{"formula": "Mn2LiF6", "sg": "Pc", "xc": "r²SCAN+U", "ρ [g/cm^3]": 3.57}